{"compound": "YNi4B", "space_group": "P6/mmm", "method": "r2SCAN+rVV10", "heat of formation [eV atom⁻¹]": -0.46}
{"compound": "AgMgScI6", "space_group": "R3", "method": "r2SCAN+rVV10", "heat of formation [eV atom⁻¹]": -1.09}
{"compound": "HfWSi", "space_group": "Pnma", "method": "r2SCAN meta-GGA", "heat of formation [eV atom⁻¹]": -0.65}
{"compound": "LiIr2Ga", "space_group": "Fm-3m", "method": "DFT (PBEsol)", "heat of formation [eV atom⁻¹]": -0.28}
{"compound": "TaWSe2S2", "space_group": "P-6m2", "method": "DFT (PBE)", "heat of formation [eV atom⁻¹]": -0.82}
{"compound": "NaBaH3", "space_group": "Pm-3m", "method": "r2SCAN meta-GGA", "heat of formation [eV atom⁻¹]": -0.47}
{"compound": "Te2BrCl", "space_group": "C2/m", "method": "HSE06+D3", "heat of formation [eV atom⁻¹]": -0.31}
{"compound": "ZrAs2", "space_group": "Pnma", "method": "r2SCAN+rVV10", "heat of formation [eV atom⁻¹]": -0.99}
{"compound": "GeSF2", "space_group": "I-4m2", "method": "r2SCAN+D4", "heat of formation [eV atom⁻¹]": -1.68}
{"compound": "BaSrB4C4", "space_group": "I422", "method": "r2SCAN meta-GGA", "heat of formation [eV atom⁻¹]": -0.32}
{"compound": "Rb2MnVBr6", "space_group": "P21/c", "method": "r2SCAN+U+rVV10", "heat of formation [eV atom⁻¹]": -1.53}
{"compound": "TaAu2", "space_group": "P6/mmm", "method": "r2SCAN meta-GGA", "heat of formation [eV atom⁻¹]": -0.06}
{"compound": "NaPdTe", "space_group": "F-43m", "method": "r2SCAN meta-GGA", "heat of formation [eV atom⁻¹]": -0.57}
{"compound": "Cs2LiYF6", "space_group": "Fm-3m", "method": "r2SCAN meta-GGA", "heat of formation [eV atom⁻¹]": -3.59}
{"compound": "NiSiF6", "space_group": "R-3", "method": "r2SCAN+U", "heat of formation [eV atom⁻¹]": -3.01}
{"compound": "YNiGa4Ge2", "space_group": "R-3m", "method": "r2SCAN+rVV10", "heat of formation [eV atom⁻¹]": -0.43}
{"compound": "Ti2Mn3NiC", "space_group": "P4/mmm", "method": "r2SCAN meta-GGA", "heat of formation [eV atom⁻¹]": 0.06}
{"compound": "LiTiPt2", "space_group": "Fm-3m", "method": "r2SCAN meta-GGA", "heat of formation [eV atom⁻¹]": -0.89}
{"compound": "PtZnGe", "space_group": "F-43m", "method": "DFT (PBE)", "heat of formation [eV atom⁻¹]": -0.37}
{"compound": "ThHg", "space_group": "Pm-3m", "method": "r2SCAN meta-GGA", "heat of formation [eV atom⁻¹]": -0.24}
{"compound": "Zr2Fe12P7", "space_group": "P-6", "method": "r2SCAN meta-GGA", "heat of formation [eV atom⁻¹]": -0.56}
{"compound": "Ba2MgMoN4", "space_group": "I-4", "method": "r2SCAN meta-GGA", "heat of formation [eV atom⁻¹]": -0.98}
{"compound": "NaSbF6", "space_group": "Fm-3m", "method": "r2SCAN+rVV10", "heat of formation [eV atom⁻¹]": -2.74, "measured": "formation enthalpy -2060 kJ/mol (298 K)"}
{"compound": "RaHfN2", "space_group": "P4/nmm", "method": "r2SCAN meta-GGA", "heat of formation [eV atom⁻¹]": -1.46}